TS2 of the aqueous Si(NH2)2F-NHSiH3 + H2O reaction assisted by H3PO4 (Si–N cleavage, cluster model of SiN_x) (3 further explicit waters, etchant at 1 mol/L, associative path; at this point: 2 H transfers) was studied in ωB97M-V/SMD//B3LYP-D4, where its Wiberg bond order between the central Si and the leaving N equals 0.81, its charge of the central Si in Knizia's intrinsic atomic orbital scheme equals 1.83 e and its leaving N atom charge (IAO) equals -1.17 e. the intermediate in the aqueous cleavage of the Si-N bond of Si(NHSiH3)3-NH2 (a cluster model of silicon nitride) by H2PO4⁻ (3 further explicit waters, etchant at 1 mol/L, associative path; at this point: adduct) was studied in ωB97M-V/SMD//B3LYP-D4, where its Wiberg bond order between the central Si and the leaving N equals 0.37, its charge of the central Si in Knizia's intrinsic atomic orbital scheme equals 1.70 e, its leaving N atom charge (IAO) equals -0.77 e and its Wiberg bond index (WBI) for the new Si-O bond equals 0.51. the first intermediate in the aqueous cleavage of the Si-N bond of Si(NH2)2-NH in the ring Si(NH2)2NH(SiH2NH)2 (a cluster model of silicon nitride) by OH⁻ (3 further explicit waters, etchant at 1 mol/L, associative path; at this point: adduct) was studied in ωB97M-V/SMD//B3LYP-D4, where its Wiberg bond order between the central Si and the leaving N equals 0.56, its charge of the central Si in Knizia's intrinsic atomic orbital scheme equals 1.68 e, its leaving N atom charge (IAO) equals -1.19 e and its Wiberg bond index (WBI) for the new Si-O bond equals 0.49. Within ωB97M-V/SMD//B3LYP-D4, intermediate 2 of Si(NHSiH3)3-NH2 + H2O (Si–N scission, H2SO4-assisted, aqueous, silicon nitride cluster model) (3 further explicit waters, etchant at 1 mol/L, its parts already together, associative path; at this point: adduct) is found to have a Wiberg bond order between the central Si and the leaving N of 0.44, a charge of the central Si in Knizia's intrinsic atomic orbital scheme of 1.72 e, a leaving N atom charge (IAO) of -0.76 e and a Wiberg bond index (WBI) for the new Si-O bond of 0.43. Within ωB97M-V/SMD//B3LYP-D4, the initial intermediate in the aqueous NH3-mediated hydrolysis of the Si-N linkage in Si(NH2)2F-NHSiH3 (a molecular model of silicon nitride) (3 further explicit waters, etchant at 1 mol/L, associative path; at this point: adduct) is found to have a Wiberg bond order between the central Si and the leaving N of 0.72, a charge of the central Si in Knizia's intrinsic atomic orbital scheme of 1.78 e, a leaving N atom charge (IAO) of -1.18 e and a Wiberg bond index (WBI) for the new Si-O bond of 0.54. the second transition state in the aqueous cleavage of the Si-N bond of Si(NHSiH3)3-NH2 (a cluster model of silicon nitride) by HF2⁻ with NH4⁺ (3 further explicit waters, etchant at 1 mol/L, its parts already together, associative path; at this point: Si-N breaks) was studied in ωB97M-V/SMD//B3LYP-D4, where its Wiberg bond order between the central Si and the leaving N equals 0.11, its charge of the central Si in Knizia's intrinsic atomic orbital scheme equals 1.80 e and its leaving N atom charge (IAO) equals -0.85 e. Within ωB97M-V/SMD//B3LYP-D4, transition state 1 of the Si(CH3)(OH)2-NHSiH3 + OH⁻ reaction in water (Si–N scission, cluster model of SiCN) (3 further explicit waters, etchant at 1 mol/L, associative path; at this point: Si-O forms) is found to have a Wiberg bond order between the central Si and the leaving N of 0.72, a charge of the central Si in Knizia's intrinsic atomic orbital scheme of 1.75 e, a leaving N atom charge (IAO) of -1.18 e and a forming-bond Si–O Wiberg index of 0.18. the second transition state in the aqueous cleavage of the Si-N bond of Si(NHSiH3)2(OH)-NHSiH3 (a cluster model of silicon nitride) by two HF (3 further explicit waters, etchant at 1 mol/L, its parts already together, associative path; at this point: Si-N breaks) was studied in ωB97M-V/SMD//B3LYP-D4, where its Wiberg bond order between the central Si and the leaving N equals 0.14, its charge of the central Si in Knizia's intrinsic atomic orbital scheme equals 1.85 e and its leaving N atom charge (IAO) equals -1.00 e. the first intermediate in the aqueous cleavage of the Si-N bond of Si(NH2)2(OH)-NHSiH3 (a cluster model of silicon nitride) by water (helped by ethylenediamine) (3 further explicit waters, etchant at 1 mol/L, associative path; at this point: adduct) was studied in ωB97M-V/SMD//B3LYP-D4, where its Wiberg bond order between the central Si and the leaving N equals 0.71, its charge of the central Si in Knizia's intrinsic atomic orbital scheme equals 1.73 e and its leaving N atom charge (IAO) equals -1.18 e. the third transition state in the aqueous cleavage of the Si-N bond of Si(NH2)2F-NHSiH3 (a cluster model of silicon nitride) by acid hydrolysis with H3O⁺ (no further explicit waters, etchant at 1 mol/L, associative path; at this point: Si-N breaks) was studied in ωB97M-V/SMD//B3LYP-D4, where its Wiberg bond order between the central Si and the leaving N equals 0.05, its charge of the central Si in Knizia's intrinsic atomic orbital scheme equals 1.96 e and its leaving N atom charge (IAO) equals -1.03 e. Within ωB97M-V/SMD//B3LYP-D4, the first transition state in the aqueous cleavage of the Si-N bond of Si(OH)3-NH2 (a cluster model of silicon nitride) by F⁻ (3 further explicit waters, etchant at 1 mol/L, associative path; at this point: Si-F forms) is found to have a Wiberg bond order between the central Si and the leaving N of 0.75, a charge of the central Si in Knizia's intrinsic atomic orbital scheme of 1.87 e, a leaving N atom charge (IAO) of -1.02 e and a forming-bond Si–F Wiberg index of 0.20. the third intermediate in the aqueous cleavage of the Si-N bond of SiH2(NH2)-NHSiH3 (a cluster model of hydrogen-rich nitride or polysilazane) by water (3 further explicit waters, in pure water, associative path; at this point: adduct) was studied in ωB97M-V/SMD//B3LYP-D4, where its Wiberg bond order between the central Si and the leaving N equals 0.36, its charge of the central Si in Knizia's intrinsic atomic orbital scheme equals 1.26 e, its leaving N atom charge (IAO) equals -0.94 e and its Wiberg bond index (WBI) for the new Si-O bond equals 0.90.